DFT results

Formula  Symmetry  Case  Method  ⁷Li principal hyperfine coupling constant of smallest magnitude [MHz]  A(⁷Li) principal value (middle in magnitude) [MHz]  ⁷Li principal hyperfine coupling constant of largest magnitude [MHz]
ZnGaInO4  P2/m  substitutional Si impurity at the Ga site adjacent to a substitutional Li impurity at the Zn site, Ga and Zn ordered in rows, charge +1, spin 1/2, about C1 symmetry, nucleus: Li with 4 O at 1.92 to 2.11 Å, part of the defect, 2.02 Å from the atom with the most spin  HSE06 hybrid DFT  2.11  -5.09  -6.06